At the r²SCAN level, Al₄ZnPdAs₄ (I4̄) shows a formation energy of -0.37 eV/atom.